monoclinic CrPd3Co2O6 (C2/m) by DFT (PBEsol) => smallest first-neighbour distance of chromium 1.936 Å, distance from Cr to its farthest first-shell neighbor 1.937 Å